Simulation summary

Task: estimate the RPBE on rescaled r2SCAN geometries result for an unsupported 1.07-nm-thick nanosheet with (111) faces, made of intermetallic ScAl (Pm-3m) (11-layer slab, Al-terminated on both sides) (remark: not checked against measurements).
Answer: excess energy over the bulk crystal (0 K, surplus atoms referred to Al metal) 0.306 eV/atom and excess energy per nominal surface area (0 K, surplus atoms referred to Al metal) 1.34 J/m²

Task: estimate the ωB97X-D3(BJ) result for gaseous BCl2(hfac) (name: dichloro(hexafluoroacetylacetonato)borane).
Answer: zero-point energy 2.076 eV

Task: estimate the PBEsol on HSE06 geometries result for Al on Hf's site next to Y on Hf's site in monoclinic HfO2 (P21/c) (charge -1, spin 1/2, about C1 symmetry, nucleus: Hf with 7 O at 2.02 to 2.31 Å, 2.14 Å from the atom with the most spin) (remark: this charge is never the stable one).
Answer: net spin on the atom (in its Voronoi cell) -0.011 electrons

Q: What does HSE06 give for a near-interface H_i at the GaAs(001)/pseudomorphic Al0.25Ga0.75As interface (0.1 Å from interface 1 on the GaAs side, q = +1: bonded to 1 As and 1 Ga, q = -1: bonded to 1 Ga) (remark: one site in one model; a metastable level; this method missed its lab check)?
A: The transition level above valence band of GaAs (+1/0) is 1.22 eV, the transition level below conduction band of GaAs (+1/0) is 0.03 eV, the transition level above valence band of Al0.25Ga0.75As (+1/0) is 1.35 eV, the transition level below conduction band of Al0.25Ga0.75As (+1/0) is 0.22 eV, the transition level above valence band of GaAs (0/-1) is 0.38 eV and the transition level below conduction band of GaAs (0/-1) is 0.87 eV.

Task: estimate the G0W0@ωB97X-D3(BJ)//ωB97X-D3(BJ) result for gaseous AlCl(NMe2)2 (name: chlorobis(dimethylamido)aluminium) (remark: not checked against measurements).
Answer: binding energy of occupied level 8 (counted from the highest, with levels of like energy grouped) 13.8 eV, binding energy of occupied level 9 (counted from the highest, with levels of like energy grouped) 13.9 eV, binding energy of occupied level 10 (counted from the highest, with levels of like energy grouped) 15.2 eV, binding energy of occupied level 11 (counted from the highest, with levels of like energy grouped) 15.5 eV, binding energy of occupied level 12 (counted from the highest, with levels of like energy grouped) 15.9 eV and binding energy of occupied level 13 (counted from the highest, with levels of like energy grouped) 16.6 eV

Q: What does HSE06 on r2SCAN geometries give for an O atom (bonded to 2 In, 1 Ga and 1 Zn; 2.61 Å from the defect) at an O vacancy with one H 2.5 Å away (charge -1; as H on metal; the missing O was bonded to 2 In and 2 Zn; the metals nearest to the vacant site are In at 1.7 Å, Zn at 1.8 Å, In at 2.1 Å, Zn at 2.3 Å and Ga at 3.4 Å) in amorphous InGaZnO4 of low density (5.24 g/cm³) (remark: such values missed their lab check; a learned potential made the glass; it may ionize in a larger cell; metals trap two of the electrons, and in HSE06 such forms are almost never as stable as charge +1)?
A: The quadrupole coupling C_Q of ¹⁷O is -3.29 MHz.

Q: What does PBEsol + harmonic transition-state theory on rescaled r2SCAN geometries and vibrations give for Cl migration by the interstitial mechanism in HfN (Fm-3m) (at rest Cl takes a site of N and pushes that atom out, under 1 bar each of HCl and H2, as if the solution stayed dilute and no compound formed) (remark: not checked against measurements; the small cell strains the interstitial, raising its energy; the small cell strains the saddle, raising its energy)?
A: The log10 of the permeability in atoms/(m s) (100 °C) is -123.2, the log10 of the permeability in atoms/(m s) (400 °C) is -60.7 and the log10 of the permeability in atoms/(m s) (800 °C) is -31.7.

Q: What does PBEsol ΔSCF on r2SCAN+rVV10 geometries give for an O atom (bonded to H and C, and to Si of the surface) of intact adsorbed tBuOH on clean NiSi(010) (Pnma setting, b the shortest axis) (adsorbed at a surface density of 0.89 × 10¹⁴ per cm²) (remark: not checked against measurements; the thin slab distorts; the surface is metastable, as it has a lower form)?
A: The core-level O 1s binding-energy shift (relative to O bonded to H and C in gaseous tBuOH, after adding the adsorbate-free surface's work function) is 0.07 eV.